ordered Mg0.5Zn0.5Se (Cm, monoclinic), neutral Se vacancy (V_Se) (next to 4 Zn), biaxially strained by +0.8% in the (10-10) plane ({211} in cubic notation), cell of 32 atoms, elemental reference states
functional: HSE06
remark: doubtful: it includes the strain energy of another functional's geometry
energy of formation: 3.84 eV

Cu3InSe4 (I-42m), (100) surface, 11.2 Å film
functional: HISS
theoretical band gap: 0.00 eV

MoGeO2 (R-3m)
functional: r²SCAN+rVV10
electronic density of states near the Fermi level (within about 0.2 eV): 0.321 states/eV per atom
mean Fermi velocity ⟨vF⟩: 6.642 10⁵ m/s

Ni2Sn3 (R-3c, rhombohedral)
functional: HSEsol
theoretical band gap: 0.00 eV

Si3CGe2 (C222_1, orthorhombic), neutral C-on-Si antisite defect (C_Si) (next to 1 C), pure-element reservoirs, 24-atom supercell
functional: r2SCAN
energy of formation: 2.61 eV

FeTi2Si2 (P4/mbm, tetragonal), (100)-oriented surface, slab thickness = 6.0 Å
functional: PBEsol
largest local spin magnetic moment μ_spin: 0.000 μ_B

CoNi3 (R-3m, rhombohedral)
functional: r2SCAN
electronic density of states near the Fermi level (within about 0.2 eV): 1.066 states/eV per atom
mean Fermi velocity ⟨vF⟩: 3.451 10⁵ m/s
DOS spin polarization near EF: -73.85 %
largest local spin magnetic moment μ_spin: 1.954 μ_B
experiment: CoNi3 (Fm-3m): ordered moment 1.9 μB (for Co, neutron diffraction)

Ba2Ag3Al4Sn (P-4m2, tetragonal), neutral Ba vacancy (V_Ba), pure-element reservoirs, 30-atom supercell
functional: OFR2
remark: doubtful: it includes the strain energy of another functional's geometry
energy of formation: 3.32 eV

BaCa2Mg2Sn2 (R-3m, rhombohedral), Pb substitutional on Mg (Pb_Mg), site fraction 1/8
functional: HSE06
electronic density of states near the Fermi level (within about 0.4 eV): 0.214 states/eV per atom

Y2MnNi4P3 (P-4m2, tetragonal), Fe substitutional on Mn (Fe_Mn), site fraction 1/4
functional: SevenNet-0 (machine-learned potential)
substitution energy: 0.12 eV

BeCd4SSe4 (R3m, rhombohedral), (11-20)-oriented surface, slab thickness = 6.2 Å
functional: r²SCAN+D3(BJ)
electron affinity χ: 3.89 eV

Ti6C3O2 (C2/m), (110) surface, 8.7 Å film
functional: PBEsol
E_surf: 2.93 J m⁻²

Y2Pd5Ge2 (P4/mmm, tetragonal)
functional: MS-PBEl
electronic density of states near the Fermi level (within about 0.4 eV): 0.365 states/eV per atom

PtAg2 (P-3m1, trigonal), (10-11)-oriented surface, slab thickness = 6.9 Å
functional: r²SCAN+SOC
electronic density of states near the Fermi level (within about 0.2 eV): 0.454 states/eV per atom

Zr2Pt2GaBi (I-42d)
functional: PET-OMat-S (machine-learned potential)
elastic constant C44: 60.22 GPa
νH: 0.302
polycrystalline longitudinal sound velocity: 4.258 km s⁻¹
transverse wave speed cT in a polycrystalline solid: 2.266 km s⁻¹
Debye temperature derived from elastic moduli: 270.3 K

AgAuSn8 (C222, orthorhombic)
functional: LDA
remark: doubtful: it includes the strain energy of another functional's geometry
energy of mixing ΔE_mix (reference states: AuSn4 and AgSn4, both in space group Ccce): -0.597 meV/atom